Calculated properties

hexagonal La2O3 (P-3m1), F on O's site next to Zr on La's site, charge +1, spin 1/2, on the O site with 6 La at a mean 2.73 Å, about C1 symmetry by PBEsol on HSE06 geometries → net spin on all the F atoms 0.00 electrons, net spin on all the La atoms 0.34 electrons, net spin on all the O atoms 0.41 electrons, net spin on all the Zr atoms 0.25 electrons
bixbyite In2O3 (Ia-3), F_{i}-Mg_{In} associate, S = 1/2 center of charge -1 and roughly C1 symmetry, on the In site coordinated by 6 O at 2.18 Å on average by DFT-HSE06 (remark: a lower, rearranged state exists) → net spin on all the F atoms 0.05 electrons, net spin on all the In atoms -0.01 electrons, net spin on all the Mg atoms 0.00 electrons, net spin on all the O atoms 0.97 electrons
ZrHfO4 (Pc), Y_{Hf}-F_{O} associate, ferroelectric orthorhombic phase with alternating (001) planes of Hf and Zr, q = -1, S = 1/2, at the O site neighboring 1 Hf and 2 Zr at 2.11 Å on average, near-C1 symmetry by PBEsol on HSE06 geometries (remark: this charge is never the stable one) → net spin on all the F atoms 0.01 electrons, net spin on all the Hf atoms 0.16 electrons, net spin on all the O atoms 0.31 electrons, net spin on all the Y atoms 0.00 electrons, net spin on all the Zr atoms 0.52 electrons
ZrSiO4 (I41/amd), V_{Si}-F_{O} associate, net charge 0, electron spin 1/2, roughly Cs local symmetry by PBEsol on HSE06 geometries → net spin on all the F atoms 0.00 electrons, net spin on all the O atoms 1.02 electrons, net spin on all the Si atoms 0.00 electrons, net spin on all the Zr atoms -0.02 electrons
tetragonal TiSrO3, Mg_{Ti}-F_{O} associate, 0 charge state, total spin 1/2, on the oxygen site whose 4 Sr and 2 Ti neighbors are on average 2.49 Å away, approximate point group C1 by DFT-HSE06 (remark: this charge is never the stable one; some of the distortion may be the host's own) → net spin on all the F atoms 0.00 electrons, net spin on all the Mg atoms 0.00 electrons, net spin on all the O atoms 1.06 electrons, net spin on all the Sr atoms -0.01 electrons, net spin on all the Ti atoms -0.05 electrons